DFT results

We ran DFT (r2SCAN) on ZrSi5Ge6 in #8 (remark: doubtful: the gap is so narrow that the bands may be crossed or inverted) and found that its theoretical electronic band gap is 0.04 eV.
When VCr2AlO6 in #146 is calculated with DFT (PBE) (remark: not the ground state), the theoretical electronic band gap is 0.20 eV.